Calculated properties

When VMn₂Ru₃ (P4/mmm, no. 123) is calculated with r²SCAN, the n(V 3d) per atom summed over filled states is 3.8, the occupied V 3d band center relative to the Fermi level is -2.75 eV, the n(Mn 3d) per atom summed over filled states is 5.5, the occupied Mn 3d band center relative to the Fermi level is -2.76 eV, the n(Ru 4d) per atom summed over filled states is 7.4 and the occupied Ru 4d band center relative to the Fermi level is -2.83 eV.
We ran r²SCAN on LaPd₂Sn₂ (P4/nmm, no. 129) and found that its real part ε1 of the complex permittivity for 633 nm light is -6.5 and its Im(ε) at 633 nm is 14.
When Bi2MgCoO6 (P21/c) is calculated with r²SCAN+U, the Bi 6s partial density of states at the Fermi level per eV per Bi atom is 0.28, the Bi 6p partial density of states at the Fermi level per eV per Bi atom is 0.025, the Co 3d partial density of states at the Fermi level per eV per Co atom is 0.40 and the O 2p partial density of states at the Fermi level per eV per O atom is 0.38.
We ran r²SCAN on TiWP2 (P-3m1) and found that its DOS(EF) is 0.41 per eV per atom.
We ran r²SCAN on TaO₂ (Pbca, no. 61) and found that its ratio of bulk to shear moduli (K/G) is 2.11, its longitudinal speed of sound is 5.92 km s⁻¹, its shear-wave speed cs is 3.19 km s⁻¹, its average sound speed v_avg is 3.56 km s⁻¹, its Debye temperature (ΘD) is 468 K and its κL,min is 1.3 W/(m·K).
When Sc₄PdC₂ (Cmcm, no. 63) is calculated with r²SCAN, the computed band gap is 0.00 eV.
We ran r²SCAN+U+rVV10 on Fe₂RuI₈ (C2/m, no. 12) and found that its unsigned on-site spin magnetic moment (Fe, w/ SOC) is 3.68 Bohr magnetons and its unsigned on-site spin magnetic moment (Ru, w/ SOC) is 0.48 Bohr magnetons.
We ran r²SCAN+U on FePtGaO₆ (P3̄1c, no. 163) and found that its energy above the ground-state hull is 143 meV atom⁻¹, its density ρ is 7.39 g/cm^3 and its formation energy per atom including spin-orbit coupling is -1.190 eV per atom.
We ran r²SCAN+rVV10 on CsNaCeBr₆ (P3̄1c, no. 163) and found that its mean Bader atomic volume of cesium is 40.2 Å^3, its mean Bader atomic volume of sodium is 9.4 Å^3, its mean Bader atomic volume of cerium is 18.8 Å^3 and its mean Bader atomic volume of bromine is 43.9 Å^3.
When VFeCu (Cmcm, no. 63) is calculated with r²SCAN, the volume-normalised absorption cross-section of a small spherical particle in water over 400–700 nm is 12 μm²/μm³ and the volume-normalised absorption cross-section of a small spherical particle in water over 700–1350 nm is 5.1 μm²/μm³.
When C₁₈H₁₆Cl₂ (P1̄, no. 2) is calculated with r²SCAN+rVV10, the mean Bader atomic volume of carbon is 10.6 Å^3, the mean Bader atomic volume of hydrogen is 6.2 Å^3 and the mean Bader atomic volume of chlorine is 29.3 Å^3.
We ran r²SCAN on Tl3BiSc2S6 (C2/m) and found that its conduction-band density-of-states effective mass is 0.60 m_0, its 300 K effective density of conduction-band states NC is 1.2e+19 cm⁻³, its energy separation to the next conduction band is 0.91 eV, its hole eff. mass is 0.41 m_0, its DOS effective mass m*_DOS (holes) is 0.46 m_0 and its effective valence band density of states (300 K) is 7.8e+18 cm⁻³.
When RaAg2O4 (I41/a) is calculated with r²SCAN, the n(Ag 4d) per atom summed over filled states is 9.1, the centre of gravity of the occupied Ag 4d states with respect to the top of the valence band is -4.10 eV, the n(O 2p) per atom summed over filled states is 5.0 and the centre of gravity of the occupied O 2p states with respect to the top of the valence band is -2.11 eV.
We ran HSE06 on Li(NH₃)Cl (Cmc2₁, no. 36) and found that its computed band gap is 6.57 eV.
When NiAs-type NiPo is calculated with r²SCAN, the 450 nm reflectance is 42 %, the 550 nm reflectance is 66 %, the 633 nm reflectance is 68 % and the 650 nm reflectance is 68 %.
We ran r²SCAN on Ag₃Al (I4/mmm, no. 139) and found that its n(Ag 4d) per atom summed over filled states is 9.8, its occupied Ag 4d band center relative to the Fermi level is -5.28 eV, its n(Al 3p) per atom summed over filled states is 2.6 and its occupied Al 3p band center relative to the Fermi level is -3.46 eV.